single adatom of F on a one-layer-thick MoSe2 sheet by r2SCAN+rVV10 => shortest distance to an Se atom at the most stable adsorption site 1.98 Å, h_ad at the global-minimum site (zero at the clean surface's outermost atom) 1.73 Å, net atomic charge from Bader analysis at the most stable site -0.59 e, adatom spin moment magnitude (Hirshfeld) at the preferred adsorption site 0.26 μ_B